* CH3C(CH)N adsorbate on Al/Cu-terminated θ-phase CuAl2(101): rev-vdW-DF2 (remark: the surface itself rearranges) shortest bond from adsorbate C to surface Al 1.97 Å, shortest bond from adsorbate C to surface Cu 2.20 Å, shortest bond from adsorbate N to surface Al 1.96 Å, longest C-H bond length within the adsorbate 1.11 Å, longest C-C bond length within the adsorbate 1.50 Å, C-N bond length within the adsorbate 1.43 Å
* CH2 adsorbed on Al-terminated D023-ZrAl3(110): rev-vdW-DF2 shortest bond from adsorbate C to surface Al 1.99 Å, C-H bond length within the adsorbate 1.10 Å
* CH3C(O)CHC(CH2)O on the (001) face of Al/Cu-terminated η2-CuAl in the b < c < a setting: rev-vdW-DF2 shortest bond from adsorbate C to surface Al 2.11 Å, shortest bond from adsorbate O to surface Al 1.80 Å, longest C-C bond length within the adsorbate 1.50 Å, longest C-O bond length within the adsorbate 1.31 Å
* CH3 adsorbed on Al/Sc-terminated Al3Sc(111) precovered with 4.3 N(CH3)2 per nm², 1.16 nm² cell: rev-vdW-DF2 shortest bond from adsorbate C to surface Al 2.08 Å, shortest bond from adsorbate C to surface Sc 2.69 Å, shortest bond from adsorbate H to surface Sc 2.25 Å, longest C-H bond length within the adsorbate 1.11 Å
* CH3CCHC(CH3)O(ads) on NiAl(100) with Al termination: rev-vdW-DF2 shortest bond from adsorbate C to surface Al 2.03 Å, shortest bond from adsorbate O to surface Al 1.81 Å, longest C-C bond length within the adsorbate 1.53 Å, C-O bond length within the adsorbate 1.32 Å